Computed values

Compound & Space group & Case & Functional & Remark & (1+/3+) transition level above the valence band [eV] & (1+/3+) transition level below the conduction band [eV] & (1-/1+) transition level above the valence band [eV] & (1-/1+) transition level below the conduction band [eV] \\
\hline
M'-yttrium orthotantalate & P2/c, #13 & nitrogen atom occupying an oxygen lattice site (N$_\text{O}$), at (x, y, z) = (0.27, 0.44, 0.99), Wyckoff 4g & hybrid DFT (HSE06) & further charges may be stable & 1.76 & 3.91 & 1.90 & 3.78 \\